* an adatom of In on free-standing monolayer 1T-SnS2: HSE06 (remark: depends on the cell's size; the carrier is lower when delocalised; such values missed their lab check) transition level above valence band (0/-1) 2.74 eV, transition level below conduction band (0/-1) -0.22 eV, transition level relative to the vacuum level (0/-1) -4.70 eV
* GeSi3 (P-4m2), I(Ge), an ordered alloy: DD-RSH-CAM (remark: this method missed its lab check) transition level above valence band (+1/0) 0.80 eV, transition level below conduction band (+1/0) 0.09 eV
* Ge on Se's site in free-standing monolayer InSe: dielectric-dependent range-separated hybrid r²SCAN (remark: such values missed their lab check) transition level above valence band (-1/-2) 3.05 eV, transition level below conduction band (-1/-2) 0.12 eV, transition level relative to the vacuum level (-1/-2) -3.89 eV
* Sb-for-S substitution in a freestanding 1T-phase HfS2 monolayer: HSE06 (remark: such values missed their lab check) transition level above valence band (+2/+1) 0.73 eV, transition level below conduction band (+2/+1) 1.45 eV, transition level relative to the vacuum level (+2/+1) -6.33 eV, transition level above valence band (+1/0) 1.17 eV, transition level below conduction band (+1/0) 1.01 eV, transition level relative to the vacuum level (+1/0) -5.88 eV
* monoclinic hafnium dioxide (P2_1/c), Hg(Hf), net spin 1 μB at charge -1 and 0 μB at charge -2: DD-r²SCAN transition level above valence band (-1/-2) 1.81 eV, transition level below conduction band (-1/-2) 4.77 eV
* Sc adsorbed on free-standing single-layer 2H-WS2: rev-vdW-DF2 (remark: such values missed their lab check) transition level above valence band (+2/+1) -0.06 eV, transition level below conduction band (+2/+1) 1.93 eV, transition level relative to the vacuum level (+2/+1) -5.99 eV, transition level above valence band (+1/0) 1.12 eV, transition level below conduction band (+1/0) 0.74 eV, transition level relative to the vacuum level (+1/0) -4.81 eV
* diamond cubic silicon (Fd-3m), N(Si), net spin 1 μB at charge 0 and 0 μB at charge -1: DD-r²SCAN transition level above valence band (0/-1) 0.93 eV, transition level below conduction band (0/-1) 0.21 eV
* zinc-blende GeSi, Fe(Si): r²SCAN with HSE06 band edges (remark: less sure for a partly filled d or f shell; this method missed its lab check) transition level above valence band (0/-1) 0.68 eV, transition level below conduction band (0/-1) 0.41 eV
* an adatom of F on free-standing monolayer GeS (puckered): rev-vdW-DF2 (remark: such values missed their lab check) transition level above valence band (+1/-1) 0.57 eV, transition level below conduction band (+1/-1) 1.08 eV, transition level relative to the vacuum level (+1/-1) -4.58 eV
* additional copper atom in the amorphous WO3 matrix, mean over cells' lowest sites: HSE06 on r²SCAN geometries (remark: not checked against measurements; a learned potential made the glass) transition level above valence band (+2/+1) 3.00 eV
* zinc-blende cadmium(II) sulfide (F-43m), Mo(i): r²SCAN with HSE06 band edges (remark: a lower state may be missing; less sure for a partly filled d or f shell) transition level above valence band (+2/+1) 1.45 eV, transition level below conduction band (+2/+1) 0.66 eV
* Ni-for-Pt substitution in a freestanding 1T-phase PtSe2 monolayer: r²SCAN+rVV10 (remark: such values missed their lab check) transition level above valence band (0/-1) 1.42 eV, transition level below conduction band (0/-1) 0.15 eV, transition level relative to the vacuum level (0/-1) -4.53 eV, transition level above valence band (-1/-2) 2.27 eV, transition level below conduction band (-1/-2) -0.70 eV, transition level relative to the vacuum level (-1/-2) -3.68 eV